First-principles data

At the r²SCAN+rVV10 level, a B atom (in B2H5; bonded to 4 H and B) of the adsorbed product of the step B2H6 → H* + B2H5* (B2H6 dissociates at its B-H bond) on bare Cu(111) (coverage 1.14 per nm²) (remark: the product may have lower forms) shows a shortest bond length B-H of 1.19 Å, a longest bond length B-H of 1.33 Å, a bond length B-B of 1.77 Å and a height above the adsorbate-free surface's top heavy atom of 3.2 Å.